Simulation summary

CuAu-ordered GaAlAs2 (space group P-4m2) by r²SCAN => hole Fröhlich coupling constant 0.22, electron polaron coupling constant α 0.13
AgCuGa2Se4 (space group I-4) by r²SCAN => hole Fröhlich coupling constant 0.38, electron polaron coupling constant α 0.16
rhombohedral Mg3MoO6 (space group R3) by r²SCAN => hole Fröhlich coupling constant 3.9, electron polaron coupling constant α 3.9
rhombohedral SrZrN2 (space group R-3m) by r²SCAN => hole Fröhlich coupling constant 1.1, electron polaron coupling constant α 0.87
orthorhombic BaTi4O9 (space group Pmmn) by r²SCAN => hole Fröhlich coupling constant 5.9, electron polaron coupling constant α 4.2
wurtzite ZnS (space group P63mc) by r²SCAN => hole Fröhlich coupling constant 1.1, electron polaron coupling constant α 0.53
cubic ordered ZnTe0.75Se0.25 (space group P-43m) by r²SCAN => hole Fröhlich coupling constant 0.56, electron polaron coupling constant α 0.28
tetragonal AgMg2InTe4 (space group I-42m) by r²SCAN => hole Fröhlich coupling constant 0.79, electron polaron coupling constant α 0.36
scheelite-type BaMoO4 (space group I4_1/a) by r²SCAN => hole Fröhlich coupling constant 7.8, electron polaron coupling constant α 6.5
SrTaSbO6 (space group P-31c) by r²SCAN => hole Fröhlich coupling constant 7.4, electron polaron coupling constant α 3.5
Cd7ZnTe8 (space group F-43m) by r²SCAN => hole Fröhlich coupling constant 0.71, electron polaron coupling constant α 0.29
monoclinic MgInF5 (space group C2/c) by r²SCAN => hole Fröhlich coupling constant 12, electron polaron coupling constant α 4.3
SrMg2(PO4)2 (space group P-3) by r²SCAN => hole Fröhlich coupling constant 14, electron polaron coupling constant α 3.6
calciotantite (CaTa4O11) by r²SCAN => hole Fröhlich coupling constant 4.3, electron polaron coupling constant α 5.8
monoclinic BaSi(PO4)2 (space group C2/m) by r²SCAN => hole Fröhlich coupling constant 6.4, electron polaron coupling constant α 2.8
orthorhombic Sr2ZnS3 (space group Pnma) by r²SCAN => hole Fröhlich coupling constant 2.7, electron polaron coupling constant α 1.8
monoclinic CuBSeS (space group Cc) by r²SCAN => hole Fröhlich coupling constant 0.18, electron polaron coupling constant α 0.16
monoclinic ordered Sc0.25Ga0.75N (space group Cm) by r²SCAN => hole Fröhlich coupling constant 1.3, electron polaron coupling constant α 0.47
TiSnO4 (space group I41md) by r²SCAN => hole Fröhlich coupling constant 3.0, electron polaron coupling constant α 2.5
rock-salt PbSe (space group Fm-3m) by r²SCAN => hole Fröhlich coupling constant 0.51, electron polaron coupling constant α 0.54
α-B by r²SCAN => hole Fröhlich coupling constant 0.012, electron polaron coupling constant α 0.018
tetragonal Ag2BeGeS4 (space group I-4) by r²SCAN => hole Fröhlich coupling constant 0.89, electron polaron coupling constant α 0.44
CdAlAsSe (space group R3m) by r²SCAN => hole Fröhlich coupling constant 0.58, electron polaron coupling constant α 0.27
β-Al2TiO5 (space group Cmcm) by r²SCAN => hole Fröhlich coupling constant 2.4, electron polaron coupling constant α 3.9